compound; symmetry; system; functional; remark; result
the gas-phase dissociation ZnMeCl → ZnMe + Cl; -; -; PBE0-D3(BJ)//ωB97X-D3(BJ); not checked against measurements; bond dissociation energy at 0 K 4.62 eV
a-InGaZnO4; -; "O atom (bonded to 2 In and 1 Ga; 3.38 Å from the defect) at interstitial H (charge -1; as H on metal; nearest metals In at 1.9 Å, In at 1.9 Å, Ga at 2.8 Å, Ga at 2.8 Å and Zn at 3.2 Å)"; LAK on r²SCAN geometries; "such values missed their lab check; a learned potential made the glass; usually not the lowest form at this charge; includes a lasting rearrangement of the glass"; quadrupole coupling C_Q of ¹⁷O 3.93 MHz
a free-standing (100) film of 8 cation layers cut from antipolar orthorhombic (Pbca) ZrO2; -; indexed on a 10.1 × 5.3 × 5.1 Å cell, bare; r²SCAN+rVV10; not checked against measurements; "effective coordination number in cation layer 1 (counted from the surface, mean of both faces) 5.4; effective coordination number in cation layer 2 (counted from the surface, mean of both faces) 6.8; effective coordination number in cation layer 3 (counted from the surface, mean of both faces) 6.9; effective coordination number in cation layer 4 (counted from the surface, mean of both faces) 6.8"
ZrN; Fm-3m; hydrogen in an interstitial position (H_i), most stable site, H next to 4 Zr and 4 N, H taken from H2 gas; r2SCAN; not checked against measurements; "solution energy (without zero-point energy) 1.38 eV; solution energy (with zero-point energy) 1.50 eV"
SiMe4 adsorbed on Ge(100)-(2×1), with one Cl on each dimer atom; -; coverage 0.78 per nm², intact; ωB97M-V//r²SCAN+rVV10; not checked against measurements; adsorption energy (negative if bound) -0.31 eV
Si(100)-(2×1), with one H on each dimer atom; -; etch step (*Si)2(*SiH)SiH + HF(g) → (*Si)(*SiH)SiHF + *SiH (HF breaking the Si-Si back bond), 1.18 nm² cell; transition-state theory on rev-vdW-DF2//r²SCAN+rVV10; r2SCAN+rVV10 missed its lab check on barriers; "log10 of the rate of crossing the barrier in s⁻¹ (from the gas at 1 Torr, per free site, 25 °C) -17.9; log10 of the rate of crossing the barrier in s⁻¹ (from the gas at 1 Torr, per free site, 250 °C) -8.8; log10 of the rate of crossing the barrier in s⁻¹ (from the gas at 1 Torr, per free site, 600 °C) -3.8; log10 of the rate constant of crossing the barrier in s⁻¹ (from the adsorbed state, 25 °C) -11.6; log10 of the rate constant of crossing the barrier in s⁻¹ (from the adsorbed state, 250 °C) -1.4"
gas-phase ion-pair formation e⁻ + SiF3(NEtMe) → SiF2(NEtMe)⁺ + F⁻ + e⁻; -; -; CCSD(T)//ωB97X-D3(BJ); not checked against measurements; thermochemical threshold energy at 0 K 10.67 eV
alpha-Al2O3; R-3c; oxygen vacancy (V_O), charge +1, spin 1/2, about C2 symmetry, nucleus: O with 4 Al at 1.83 to 2.02 Å, 3.48 Å from the atom with the most spin, mean of 2 alike; DD-PBE0 on HSE06 geometries; -; "isotropic ¹⁷O hyperfine coupling a -11.6 MHz; axial ¹⁷O hyperfine coupling b (A∥ = a + 2b) -2.36 MHz; quadrupole coupling eQVzz/h of ¹⁷O 2.27 MHz; net spin on the atom (in its Voronoi cell) 0.023 electrons"
Mo; Im-3m; Ag on Mo's site at the 1/2⟨111⟩ screw dislocation, Burgers vector 1/2⟨111⟩, line along ⟨111⟩, one defect per 8.1 Å of line; PBEsol; the same calculation in r2SCAN missed its lab check in other metals; binding energy to the dislocation (positive if they attract) 0.87 eV
fluorinated rutile SnO2(110) (9.3 F/nm²); -; reaction Sn* + 4 F* + 2 Sn(acac)2(g) → Sn vacancy + SnF2(acac)2(g) + 2 SnF(acac)(g) at a top Sn atom (originally bonded to 5 O and 1 F), 1.29 nm² cell; RPBE//r²SCAN+rVV10; "r2SCAN+rVV10 missed its lab check on which materials etch; sensitive to the slab's thickness"; overall reaction energy per atom removed 1.29 eV
amorphous HfO2 with 6.7 OH per nm²; -; methylsilane adsorbed, 1.19 nm² cell; r²SCAN+rVV10; one patch of a glass that a learned potential made; "shortest distance from the molecule's H to the surface's Hf 2.61 Å; net Bader charge of the adsorbed molecule 0.01 e"
vacant O site in amorphous In–Ga–Zn oxide (In:Ga:Zn = 4:2:3); -; 168-atom sample no. 1, Fermi level at the conduction band minimum, against ½O2; r2SCAN; "a learned potential made the glass; not checked against measurements"; lowest formation energy plus long-range migration barrier (charge +2) 3.35 eV
decomposition of adsorbed Pt(CH3)(CO) to adsorbed Pt(CH3) and adsorbed CO on the Pt(111) surface; -; -; harmonic transition-state theory on RPBE//rev-vdW-DF2; -; "log10 of the forward rate constant in s⁻¹ (200 °C) 8.9; log10 of the forward rate constant in s⁻¹ (300 °C) 9.6; log10 of the forward rate constant in s⁻¹ (400 °C) 10.1; log10 of the backward rate constant in s⁻¹ (300 °C, per site at unit coverages) 9.6"
Ge in place of one Al atom 2.7 Å below the Al-terminated γ-TiAl(110) surface; -; indices of the four-atom cell; rev-vdW-DF2; -; "height of Ge above the clean surface's top atoms -2.74 Å; displacement of Ge from the lattice site 0.00 Å; distance from Ge to the nearest Al 2.75 Å; distance from Ge to the nearest Ti 2.82 Å; Bader charge of Ge -1.50 e; largest displacement of a host atom 0.04 Å"
an isolated pair of neutral Be and Cd atoms; -; lowest electronic state found, head-on collision, by centre-of-mass energy; scalar-relativistic PBE0; not checked against measurements; "distance of closest approach (at 1000 eV) 0.3631 Å; distance of closest approach (at 3000 eV) 0.2257 Å"
amorphous In-Zn-O with In:Zn = 1:1; -; "O atom (bonded to 1 In and 3 Zn; 3.34 Å from the defect) at an O vacancy (charge 0; the missing O was bonded to 1 In and 3 Zn; nearest metals Zn at 1.4 Å, Zn at 1.8 Å, Zn at 1.9 Å, In at 2.3 Å and Zn at 3.0 Å)"; r2SCAN; "such values missed their lab check; a learned potential made the glass"; "quadrupole coupling C_Q of ¹⁷O 2.07 MHz; field-gradient asymmetry η 0.37"